Computed values

Calculations on YLuAl2O6 in P-3m1 (+2.4% uniaxial strain along [0001]) with SCAN yield an electron band mass of 0.39 m₀. Calculations on Y2ScInN4 in P2/m (ε_biax = -0.8% in the (001) plane) with DFT (PBEsol) yield an electron band mass of 0.26 m₀.